DFT results

| compound | case | theory | density of states within about 0.2 eV of the Fermi level [states/eV per atom] | largest spin moment on one atom [μB] |
|---|---|---|---|---|
| Ti3Te4 | (110) film, about 7 Å thick, with Se for the outermost Te | DFT-LDA | 0.954 | 0.000 |